{"compound": "4H-silicon carbide", "system": "chlorine on the carbon site, polytype 4H, h site of the C sublattice, defect charge -1", "method": "HSE", "remark": "from a small supercell, whose images affect the defect strongly", "shortest Cl–Si distance around Cl (×2) [Å]": 2.18, "longitudinal force constant Φ_L(Cl–Si) for the 2 Si atoms nearest to Cl [eV/Å²]": 5.2, "distance between Cl and its 3rd closest Si neighbor [Å]": 2.57, "Cl–Si bond-stretching force constant k (3rd closest Si atom) [eV/Å²]": 1.1, "distance between Cl and its 4th closest Si neighbour [Å]": 2.64, "Cl–Si stretching force constant for the 4th nearest Si atom [eV/Å²]": 1.4}